Simulation summary

a constant relaxation time in r²SCAN with spin-orbit coupling predicts that Al$_4$C$_4$Hf (P6$_3$mc, #186) (temperature: 300) has an undoped Seebeck coefficient at 300 K of -314 uV/K. a constant relaxation time in r²SCAN with spin-orbit coupling predicts that N$_3$Nb$_2$Ta (P$\bar{6}$m2, #187) (temperature: 300) has an undoped Seebeck coefficient at 300 K of 13 uV/K.